Computed values

At the HSE06 level, Se on Si's site next to a vacancy of Si in diamond cubic Si (Fd-3m) (charge +1, spin 1/2, about Cs symmetry, nucleus: Si with 4 Si at 2.35 to 2.36 Å, 5.89 Å from the atom with the most spin) (remark: the isotropic part lacks core polarization) shows an isotropic ²⁹Si hyperfine coupling a of -11.0 MHz and an axial ²⁹Si hyperfine coupling b (A∥ = a + 2b) of -1.83 MHz.